Calculated properties

Q: What does DFT-r2SCAN give for TaCu3Po3Se (space group Pma2)?
A: The cell volume per atom is 27 Å3/atom.